{"formula": "Zr3B2", "sg": "P4/mbm", "xc": "v2-sregTM", "density of states within about 0.2 eV of the Fermi energy [states/eV per atom]": 1.043}
{"formula": "CuMnYP₂", "sg": "I4̄m2, tetragonal", "xc": "DFT-PBEsol", "remark": "not the ground state", "density of states within about 0.2 eV of the Fermi energy [states/eV per atom]": 0.567, "spin polarisation in the vicinity of the Fermi level [%]": -32.98, "maximum local spin moment [μB]": 1.557}